DFT (r2SCAN) gives ErNi₂Si₂ in I4/mmm, tetragonal a phonon contribution to the resistivity at T = 300 K along the best-conducting axis of 11.87 uOhm cm.

DFT (r2SCAN) gives ErPdCu<sub>4</sub> in F-43m, #216 a r2SCAN square-wire resistivity ρ (w = 8 nm, T = 300 K, any SOC correction included) of 33.3 uOhm cm, a τ<sub>Drude</sub> (300 K, r2SCAN, SOC-corrected where applicable) of 12.2 fs, a phonon contribution to the resistivity at 77 K from Ziman's formula with the r2SCAN functional and any spin-orbit coupling (SOC) correction of 2.83 uOhm cm, a r2SCAN plasma energy including any spin-orbit correction of 4.94 eV, a phonon-limited TCR at 300 K of 0.356 % per K and a resistivity anisotropy ρ<sub>max</sub>/ρ<sub>min</sub> (r2SCAN, with any spin-orbit correction) of 1.00.

When CuAlTe2 (I-42d) is measured, the thermal conductivity is 0.0325 W/(cm K) (chalcopyrite). Boltzmann equation in r2SCAN gives CuAlTe<sub>2</sub> in I-42d, #122 (temperature: 300) an average κ<sub>L</sub> (r2SCAN, 300 K) of 9.84 W/m·K, a minimum principal component of κ<sub>ph</sub>(300 K) from the BTE at the r²SCAN level of 9.74 W/m·K, a lattice thermal conductivity anisotropy ratio κ<sub>max</sub>/κ<sub>min</sub> at 300 K (BTE, r2SCAN) of 1.02, a mean relative phonon linewidth at 300 K (r2SCAN) of 1.1 % and a coherence fraction κ<sub>C</sub>/(κ<sub>P</sub> + κ<sub>C</sub>) at 300 K from r2SCAN BTE calculations of 1.00 %.

r2SCAN+U gives CuNi<sub>3</sub>O<sub>4</sub> in Cmmm, #65 a bulk modulus B of 198 GPa.

r2SCAN+U gives Ca<sub>3</sub>Fe<sub>2</sub>Re<sub>2</sub>O<sub>12</sub> in P1, #1 a shear modulus μ of 59 GPa and an E of 153 GPa.

DFT (r2SCAN) predicts that Li<sub>2</sub>AgAl<sub>2</sub> in R-3m, #166 has a bulk modulus B of 67 GPa.

DFT (r2SCAN) gives Sc<sub>2</sub>PdGe in Fm-3m, #225 a density of 6.08 g/cm3, an energy above the lowest-energy combination of other phases of 82 meV per atom and a N(E<sub>F</sub>) of 0.55 per eV per atom.

r2SCAN, of the electrons alone, at long wavelengths predicts that tetragonal LaVO<sub>4</sub> in I4<sub>1</sub>/amd, #141 has a birefringence of 0.206 and a refractive index n of 1.978.

DFT (r2SCAN) gives Mn<sub>5</sub>SiB<sub>2</sub> in I4/mcm, #140 a hyperbolic window width ΔE of 0.00 eV, a chroma C* of 7, a lightness index L* of 79.5, a redness (a*) of 0.00, a color coordinate b* of 7 and an intermediate principal plasma energy normalized to the largest of 0.86.

DFT (r2SCAN) gives TiGeO4 in P-421m a cell volume per atom of 9.9 Å³/atom.

DFT (r2SCAN) gives ErVO<sub>4</sub> in I4<sub>1</sub>/a, #88 a κ<sub>ph</sub>,a (300 K, r2SCAN BTE) of 7.00 W/m·K, a BTE-calculated b-direction phonon thermal conductivity κ<sub>ph</sub> at 300 K in r2SCAN of 7.00 W/m·K, a c-axis lattice thermal conductivity at 300 K from the Boltzmann transport equation with r2SCAN of 5.77 W/m·K, a phonon mean-free-path at a normalised accumulated thermal conductivity of 0.5 at 300 K (Peierls–Boltzmann equation, r²SCAN) of 34.9 nm, an average LTC at 300 K excluding isotope scattering, from r2SCAN Boltzmann transport calculations of 6.61 W/m·K and a four-phonon contribution to the total scattering rate of heat-carrying phonons at 300 K (BTE, r2SCAN) of 2.9 %.

In experiments on CoGa3 (P42/mnm), the band gap is 0 eV (tetragonal, a metal, no gap). revTPSS predicts that CoGa<sub>3</sub> in P4<sub>2</sub>/mnm, #136 has a theoretical bandgap energy of 0.00 eV.

strained cells' levels (r2SCAN, without spin-orbit coupling) gives K<sub>2</sub>Mg<sub>2</sub>Si<sub>2</sub>O<sub>7</sub> in P-31m, #162 an electron deformation potential of 6.4 eV.

DFT (r2SCAN) predicts that Mg<sub>2</sub>Nb<sub>2</sub>O<sub>7</sub> in C2/m, #12 has a shear modulus μ of 28 GPa and an E of 77 GPa.

r2SCAN+U, for one domain at 0 K gives GaMoO<sub>4</sub> in I4<sub>1</sub>md, #109 a magnitude of the longitudinal piezoelectric coefficient d<sub>33</sub> along c of 7.4 pC/N.

DFT (r2SCAN) gives Al3BC3 in P63/mmc a total magnetic moment per atom of 0.00 μ_B/atom.

r2SCAN+rVV10 predicts that Ga<sub>4</sub>SnSb<sub>2</sub>Te in I-42m, #121 has a density of 5.51 g/cm3, an energy above the lowest-energy combination of other phases of 21 meV per atom and an E<sub>coh</sub> per atom of 3.15 eV/atom.

hybrid DFT (HSE06) predicts that erbium iron garnet (Er<sub>3</sub>Fe<sub>5</sub>O<sub>12</sub>) (remark: 4f levels left out) has a theoretical bandgap energy of 3.19 eV.

r2SCAN-L gives Ca<sub>2</sub>Cu<sub>3</sub>Ga<sub>6</sub> in R-3c, #167 a density of 5.98 g/cm3.

DFT-PBEsol predicts that ScTi<sub>2</sub>N<sub>3</sub> in C2/m, #12 has a phonon contribution to the resistivity at T = 300 K along the best-conducting axis of 16.32 uOhm cm, an electrical resistivity anisotropy ratio (max/min) of 1.33, an electron-phonon resistivity at 77 K in the Ziman approximation of 1.16 uOhm cm, a phonon-limited TCR at 300 K of 0.468 % per K, a Drude relaxation time at 300 K of 8.4 fs and a PBEsol plasma energy of 5.53 eV.

hybrid DFT (HSE06) gives MgSb<sub>2</sub>Se<sub>4</sub> in Cmc2<sub>1</sub>, #36 a theoretical bandgap energy of 1.64 eV.

r2SCAN+rVV10 predicts that In<sub>2</sub>SnTe(110) surface in I-42d, #122 has an ionization potential (IP) of 4.67 eV.

DFT (r2SCAN) gives chalcopyrite CuInS<sub>2</sub>(110) surface in I-42d, #122 a surface energy γ of 0.52 J/m2.

DFT (r2SCAN) predicts that epsilon-NiIn in P6/mmm, #191 has a current spin polarisation (positive for majority spin) of 0.00 %, a minimum plasma frequency over all directions of 2.96 eV, a largest principal plasma frequency of 7.88 eV, a resistivity–mean free path product of 13.3 10⁻¹⁶ Ω m², a resistivity–mean free path product along the most favorable axis of 6.1 10⁻¹⁶ Ω m² and a resistivity–mean free path product along the least favorable axis of 33.0 10⁻¹⁶ Ω m².

strained cells' stresses (r2SCAN+rVV10) gives In<sub>2</sub>SiTe in I-42d, #122 a longitudinal elastic modulus (AMSET input) of 78 GPa.

hybrid DFT (HSE06) predicts that Li<sub>8</sub>GeO<sub>6</sub> in P6<sub>3</sub>cm, #185 has a theoretical smallest direct band-gap energy E<sub>g</sub>,dir of 5.50 eV and a theoretical band-gap energy (incl. SOC) of 5.49 eV.

HISS gives Mg<sub>2</sub>Ga<sub>2</sub>Te<sub>2</sub>S<sub>3</sub> in P-3m1, #164 a theoretical HISS band gap of 2.29 eV and a theoretical E<sub>g</sub>^dir − E<sub>g</sub> (HISS) of 0.93 eV.

DFT (r2SCAN) gives Zr<sub>4</sub>NiCu in I422, #97 a density of 7.23 g/cm3, an energy above the lowest-energy combination of other phases of 15 meV per atom, an E<sub>coh</sub> per atom of 5.42 eV/atom and a N(E<sub>F</sub>) of 0.93 per eV per atom.

r2SCAN+rVV10 gives CsDyBeTe<sub>3</sub> in Cmcm, #63 a ΔH<sub>f</sub> of -1.24 eV/atom.

r2SCAN+DMFT at 600 K with a fixed double counting gives CrMnP2 in Pmc21 a sensitivity of the electrical resistivity to a factor-of-ten decrease in the assumed scattering rate of 6 % and a paramagnetic-state electron thermal conductivity at 600 K from dynamical mean-field theory of 7.5 W/m·K.

Boltzmann equation in r2SCAN predicts that WMo2O6 in P21/c (temperature: 300) has a mean fractional phonon linewidth at T = 300 K from r²SCAN Boltzmann transport calculations of 0.60 % and a coherence fraction κ<sub>C</sub>/(κ<sub>P</sub> + κ<sub>C</sub>) at 300 K from r2SCAN BTE calculations of 1.89 %.

DFT (r2SCAN) predicts that Ca<sub>6</sub>SiO<sub>8</sub> in Fm-3m, #225 has a density of 3.25 g/cm3, an energy above the lowest-energy combination of other phases of 158 meV per atom and an E<sub>coh</sub> per atom of 5.77 eV/atom.